First-principles data

* ZnInGaO4 (space group R3m), Hf on Ga's site, ordered model, charge +1, no free-carrier scattering, 1e20 defects/cm³: PBEsol (partly with r2SCAN force constants) + T-matrix and Boltzmann transport (remark: the same calculation in r2SCAN missed its lab check on dopants that give free carriers; the real, disordered material conducts heat much less well) average mass-only phonon-defect scattering rate at 1 THz 0.30 ns⁻¹
* bixbyite In2O3 (space group Ia-3), Mn on In's site, C2-symmetric In site, charge +2, 2 unpaired electrons, no free-carrier scattering, 1e20 defects/cm³: HSE06 (partly with r2SCAN force constants) + T-matrix and Boltzmann transport (remark: the same calculation in r2SCAN missed its lab check on dopants that give free carriers; leaves out scattering by the defect's spin or reorientation) average mass-only phonon-defect scattering rate at 0.5 THz 0.0039 ns⁻¹, average mass-only phonon-defect scattering rate at 1 THz 0.060 ns⁻¹, average mass-only phonon-defect scattering rate at 1.5 THz 0.30 ns⁻¹, average mass-only phonon-defect scattering rate at 2 THz 0.94 ns⁻¹, average mass-only phonon-defect scattering rate at 3 THz 5.4 ns⁻¹, average mass-only phonon-defect scattering rate at 4 THz 22 ns⁻¹
* cubic BN (space group F-43m), Co_B, charge state 0, 2 unpaired spins, defect concentration 1e20 cm⁻³: r2SCAN + T-matrix and Boltzmann transport (remark: this method missed its lab check; leaves out scattering by the defect's spin or reorientation; rough, as its electronic state depends on the k-points; the force constants are rough) average mass-only phonon-defect scattering rate at 3 THz 0.40 ns⁻¹, average mass-only phonon-defect scattering rate at 4 THz 1.5 ns⁻¹, average mass-only phonon-defect scattering rate at 6 THz 15 ns⁻¹, average mass-only phonon-defect scattering rate at 8 THz 160 ns⁻¹, average mass-only phonon-defect scattering rate at 12 THz 140 ns⁻¹, average mass-only phonon-defect scattering rate at 16 THz 68 ns⁻¹
* ZnTe (space group F-43m), Sb on Zn's site, charge +1, no free-carrier scattering, 1e20 defects/cm³: r2SCAN + T-matrix and Boltzmann transport (remark: this method missed its lab check on dopants that give free carriers) average mass-only phonon-defect scattering rate at 0.5 THz 0.020 ns⁻¹, average mass-only phonon-defect scattering rate at 1 THz 0.79 ns⁻¹, average mass-only phonon-defect scattering rate at 1.5 THz 14 ns⁻¹, average mass-only phonon-defect scattering rate at 2 THz 9.1 ns⁻¹
* beta-Ga2O3 (space group C2/m), W on Ga's site, octahedral Ga site, charge +2, 1 unpaired electron, no free-carrier scattering, 1e20 defects/cm³: r2SCAN + T-matrix and Boltzmann transport (remark: this method missed its lab check on dopants that give free carriers; leaves out scattering by the defect's spin or reorientation; the longest shear waves are probably too slow) average mass-only phonon-defect scattering rate at 1 THz 0.25 ns⁻¹
* 4H-SiC, Ta_C, 4H structure, tantalum relaxes away from the quasi-cubic carbon site, net charge +2, 1 electron unpaired, 1 × 10^20 defects/cm^3, ignoring scattering by free carriers: HSE06 (partly with r2SCAN force constants) + T-matrix and Boltzmann transport (remark: the same calculation in r2SCAN missed its lab check on dopants that give free carriers; leaves out scattering by the defect's spin or reorientation; from a small supercell, whose images affect the defect strongly) average mass-only phonon-defect scattering rate at 2 THz 4.1 ns⁻¹, average mass-only phonon-defect scattering rate at 3 THz 49 ns⁻¹, average mass-only phonon-defect scattering rate at 4 THz 660 ns⁻¹, average mass-only phonon-defect scattering rate at 6 THz 150 ns⁻¹, average mass-only phonon-defect scattering rate at 8 THz 64 ns⁻¹, average mass-only phonon-defect scattering rate at 12 THz 80 ns⁻¹
* C (space group Fd-3m), Sr on C's site, charge +1, 3 unpaired electrons, no free-carrier scattering, 1e20 defects/cm³: PBEsol (partly with r2SCAN force constants) + T-matrix and Boltzmann transport (remark: the same calculation in r2SCAN missed its lab check on dopants that give free carriers; leaves out scattering by the defect's spin or reorientation; from a small supercell, whose images affect the defect strongly) average mass-only phonon-defect scattering rate at 4 THz 2.7 ns⁻¹, average mass-only phonon-defect scattering rate at 6 THz 31 ns⁻¹, average mass-only phonon-defect scattering rate at 8 THz 440 ns⁻¹, average mass-only phonon-defect scattering rate at 12 THz 140 ns⁻¹, average mass-only phonon-defect scattering rate at 16 THz 65 ns⁻¹, average mass-only phonon-defect scattering rate at 24 THz 79 ns⁻¹
* diamond-cubic Ge (space group Fd-3m), Sr on Ge's site, charge -2, Sr relaxed off the site, like an interstitial beside a vacancy, no free-carrier scattering, 1e20 defects/cm³: HSE06 (partly with r2SCAN force constants) + T-matrix and Boltzmann transport (remark: the same calculation in r2SCAN missed its lab check on dopants that give free carriers; from a small supercell, whose images affect the defect strongly; rough, as an atom is too loosely held to be harmonic) average mass-only phonon-defect scattering rate at 0.5 THz 0.00045 ns⁻¹, average mass-only phonon-defect scattering rate at 1 THz 0.0084 ns⁻¹, average mass-only phonon-defect scattering rate at 1.5 THz 0.062 ns⁻¹, average mass-only phonon-defect scattering rate at 2 THz 0.57 ns⁻¹, average mass-only phonon-defect scattering rate at 3 THz 1.3 ns⁻¹, average mass-only phonon-defect scattering rate at 4 THz 0.61 ns⁻¹
* zinc-blende GaAs (space group F-43m), Pt on Ga's site, charge +1, no free-carrier scattering, 1e20 defects/cm³: r2SCAN + T-matrix and Boltzmann transport (remark: this method missed its lab check on dopants that give free carriers; rough, as its electronic state depends on the k-points; rough, as its distortion may be an artifact of one k-point; sensitive to a small gap between the defect's levels) average mass-only phonon-defect scattering rate at 0.5 THz 0.039 ns⁻¹, average mass-only phonon-defect scattering rate at 1 THz 1.1 ns⁻¹, average mass-only phonon-defect scattering rate at 1.5 THz 23 ns⁻¹, average mass-only phonon-defect scattering rate at 2 THz 62 ns⁻¹, average mass-only phonon-defect scattering rate at 3 THz 24 ns⁻¹, average mass-only phonon-defect scattering rate at 4 THz 9.0 ns⁻¹
* monoclinic ZrO2, Fe_Zr, q = -1, S = 5/2, without phonon–carrier scattering, n_def = 1×10²⁰ cm⁻³: r2SCAN + T-matrix and Boltzmann transport (remark: this method missed its lab check on dopants that give free carriers; leaves out scattering by the defect's spin or reorientation; the host's anharmonic force constants fit less well than usual) average mass-only phonon-defect scattering rate at 1.5 THz 0.074 ns⁻¹, average mass-only phonon-defect scattering rate at 2 THz 0.23 ns⁻¹, average mass-only phonon-defect scattering rate at 3 THz 1.5 ns⁻¹, average mass-only phonon-defect scattering rate at 4 THz 5.1 ns⁻¹, average mass-only phonon-defect scattering rate at 6 THz 21 ns⁻¹, average mass-only phonon-defect scattering rate at 8 THz 23 ns⁻¹
* B3 AlAs, Ni_Al, charge state 0, 3 unpaired spins, defect concentration 1e20 cm⁻³: PBEsol (partly with r2SCAN force constants) + T-matrix and Boltzmann transport (remark: the same calculation in r2SCAN missed its lab check; leaves out scattering by the defect's spin or reorientation) average mass-only phonon-defect scattering rate at 0.5 THz 0.0036 ns⁻¹, average mass-only phonon-defect scattering rate at 1 THz 0.073 ns⁻¹, average mass-only phonon-defect scattering rate at 1.5 THz 0.58 ns⁻¹, average mass-only phonon-defect scattering rate at 2 THz 4.8 ns⁻¹, average mass-only phonon-defect scattering rate at 3 THz 11 ns⁻¹, average mass-only phonon-defect scattering rate at 4 THz 8.0 ns⁻¹
* zinc-blende InAs (space group F-43m), Cd on In's site, charge -1, no free-carrier scattering, 1e20 defects/cm³: HSE06 (partly with r2SCAN force constants) + T-matrix and Boltzmann transport (remark: the same calculation in r2SCAN missed its lab check on dopants that give free carriers) average mass-only phonon-defect scattering rate at 0.5 THz 2.5e-05 ns⁻¹, average mass-only phonon-defect scattering rate at 1 THz 0.00069 ns⁻¹, average mass-only phonon-defect scattering rate at 1.5 THz 0.013 ns⁻¹, average mass-only phonon-defect scattering rate at 2 THz 0.028 ns⁻¹
* zinc-blende Ge0.5Si0.5, Cr_Ge, modeled as ordered, net defect charge -1 e, 2S = 3, defects at 1 × 10²⁶ m⁻³, scattering by free carriers omitted: PBEsol (partly with r2SCAN force constants) + T-matrix and Boltzmann transport (remark: the same calculation in r2SCAN missed its lab check on dopants that give free carriers; leaves out scattering by the defect's spin or reorientation; rough, as its electronic state depends on the k-points; the real, disordered material conducts heat much less well) average mass-only phonon-defect scattering rate at 0.5 THz 0.00096 ns⁻¹, average mass-only phonon-defect scattering rate at 1 THz 0.016 ns⁻¹, average mass-only phonon-defect scattering rate at 1.5 THz 0.097 ns⁻¹, average mass-only phonon-defect scattering rate at 2 THz 0.48 ns⁻¹, average mass-only phonon-defect scattering rate at 3 THz 7.0 ns⁻¹, average mass-only phonon-defect scattering rate at 4 THz 12 ns⁻¹